[PBE] ordered Zn₀.₅Cd₀.₅O (space group P4/mmm) (remark: doubtful): density of states within about 0.4 eV of the Fermi level = 0.042 states/eV per atom